{"formula": "Al3InAs2Sb2", "sg": "Pm", "xc": "LMBJ", "hole mass (harmonic mean over directions) [m_e]": 0.257}
{"formula": "Sn2GeSiO8", "sg": "C2/m", "xc": "r²SCAN+rVV10", "hole mass (harmonic mean over directions) [m_e]": 1.374}
{"formula": "Ti2SiGeO8", "sg": "I-4m2", "xc": "DFT-PBEsol", "hole mass (harmonic mean over directions) [m_e]": 2.015, "shear modulus (Hill average) [GPa]": 90.20, "Young's modulus (Hill average) [GPa]": 239.1, "elastic constant C11 [GPa]": 363.2, "elastic constant C12 [GPa]": 122.4}
{"formula": "Ga2MgGeN4", "sg": "I-42m", "xc": "DFT-r2SCAN", "hole mass (harmonic mean over directions) [m_e]": 0.556}
{"formula": "ScGaInAsS3", "sg": "Cm", "xc": "DFT-r2SCAN", "remark": "doubtful", "hole mass (harmonic mean over directions) [m_e]": 0.517}
{"formula": "SnBaNaK", "sg": "F-43m", "xc": "DFT-r2SCAN", "hole mass (harmonic mean over directions) [m_e]": 0.570}
{"formula": "AgCuTlCsBr3Cl", "sg": "P1", "xc": "DFT-PBEsol", "hole mass (harmonic mean over directions) [m_e]": 1.407, "shear modulus (Hill average) [GPa]": 3.32, "Young's modulus (Hill average) [GPa]": 8.89, "highest zone-centre vibration of the computed cell [cm⁻¹]": 376.9, "energy of mixing from CsTlCu2Br3Cl and CsTlAg2Br3Cl in the P1 structure [meV/atom]": -5.433, "Poisson's ratio (Hill average)": 0.340}
{"formula": "LuLiSi2O6", "sg": "R-3", "xc": "OFR2", "hole mass (harmonic mean over directions) [m_e]": 1.692}
{"formula": "Mg3PCl3", "sg": "Pm", "xc": "DFT-PBEsol", "remark": "doubtful", "hole mass (harmonic mean over directions) [m_e]": 0.614}
{"formula": "ScIn2AlN4", "sg": "R3m", "xc": "mBEEF", "remark": "doubtful", "hole mass (harmonic mean over directions) [m_e]": 0.638}
{"formula": "Li5PO", "sg": "P4/mmm", "xc": "PBEsol+D3(BJ)", "hole mass (harmonic mean over directions) [m_e]": 0.382}
{"formula": "Al2S2Te", "sg": "I4_1md", "xc": "DFT-HSE06", "hole mass (harmonic mean over directions) [m_e]": 1.727}
{"formula": "Sr2La2Ag2Se5S", "sg": "C2/m", "xc": "DFT-PBEsol", "hole mass (harmonic mean over directions) [m_e]": 0.352, "shear modulus (Hill average) [GPa]": 23.19, "Young's modulus (Hill average) [GPa]": 59.97, "highest zone-centre vibration of the computed cell [cm⁻¹]": 241.7, "energy of mixing from SrLaAgSe3 and SrLaAgS3 in the C2/m structure [meV/atom]": 7.622, "Poisson's ratio (Hill average)": 0.293}
{"formula": "LiZrRhSi", "sg": "F-43m", "xc": "MS2", "hole mass (harmonic mean over directions) [m_e]": 0.938}
{"formula": "YLuNb2O8", "sg": "Cm", "xc": "AM05", "hole mass (harmonic mean over directions) [m_e]": 6.404}
{"formula": "In2RbCsO2", "sg": "Cm", "xc": "r²SCAN+D3(BJ)", "hole mass (harmonic mean over directions) [m_e]": 1.089}
{"formula": "LiNaK2SSe", "sg": "Pmm2", "xc": "DFT-PBEsol", "remark": "doubtful", "hole mass (harmonic mean over directions) [m_e]": 1.250}
{"formula": "GaAl6As7", "sg": "I-4m2", "xc": "mTASK", "hole mass (harmonic mean over directions) [m_e]": 0.301}
{"formula": "AlTlCaS4", "sg": "Cmcm", "xc": "DFT-PBEsol", "remark": "doubtful", "hole mass (harmonic mean over directions) [m_e]": 1.373}
{"formula": "Li2AlH5", "sg": "P4/mmm", "xc": "PBEsol+D3(BJ)", "hole mass (harmonic mean over directions) [m_e]": 0.650}
{"formula": "SiC2O4", "sg": "C2/c", "xc": "HLE17", "remark": "doubtful", "hole mass (harmonic mean over directions) [m_e]": 3.937}
{"formula": "BaAl2Po4", "sg": "I422", "xc": "DFT-r2SCAN", "hole mass (harmonic mean over directions) [m_e]": 0.263}
{"formula": "Sc2Ca2O5", "sg": "P4/mmm", "xc": "DFT-PBEsol", "remark": "doubtful", "hole mass (harmonic mean over directions) [m_e]": 1.120}
{"formula": "KGaGeSe4", "sg": "I-4", "xc": "HISS", "hole mass (harmonic mean over directions) [m_e]": 1.047, "highest zone-centre vibration of the computed cell [cm⁻¹]": 292.4}
{"formula": "Cd2Zn3BeS4Se2", "sg": "P1", "xc": "DFT-PBEsol", "hole mass (harmonic mean over directions) [m_e]": 0.365, "shear modulus (Hill average) [GPa]": 28.25, "Young's modulus (Hill average) [GPa]": 74.76, "highest zone-centre vibration of the computed cell [cm⁻¹]": 515.5, "energy of mixing from Be2CdS2Se and Zn2CdS2Se in the Cmc21 structure [meV/atom]": 4.886, "Poisson's ratio (Hill average)": 0.323}
{"formula": "Pb2Cd4Se3STe2", "sg": "C2", "xc": "optPBE-vdW", "hole mass (harmonic mean over directions) [m_e]": 0.819}
{"formula": "Mg2GeZnO4", "sg": "Pmm2", "xc": "rVV10", "hole mass (harmonic mean over directions) [m_e]": 0.810}
{"formula": "InPtHfLi", "sg": "F-43m", "xc": "DFT (LDA)", "hole mass (harmonic mean over directions) [m_e]": 0.599}
{"formula": "CdMgK2P2", "sg": "P-4m2", "xc": "DFT-r2SCAN", "remark": "doubtful", "hole mass (harmonic mean over directions) [m_e]": 0.620}
{"formula": "In4GaP5", "sg": "R3m", "xc": "DFT-PBEsol", "hole mass (harmonic mean over directions) [m_e]": 0.131, "shear modulus (Hill average) [GPa]": 34.54, "Young's modulus (Hill average) [GPa]": 88.81, "elastic constant C11 [GPa]": 120.4, "elastic constant C12 [GPa]": 45.09}
{"formula": "Mg3HgTe2Se2", "sg": "Cmm2", "xc": "DFT (LDA)", "hole mass (harmonic mean over directions) [m_e]": 0.262}
{"formula": "Mg7CaSeSTe6", "sg": "Pm", "xc": "DFT-PBEsol", "hole mass (harmonic mean over directions) [m_e]": 1.240, "shear modulus (Hill average) [GPa]": 9.82, "Young's modulus (Hill average) [GPa]": 27.10, "highest zone-centre vibration of the computed cell [cm⁻¹]": 319.6, "Poisson's ratio (Hill average)": 0.380, "longitudinal speed of sound in a polycrystal [km/s]": 3.780}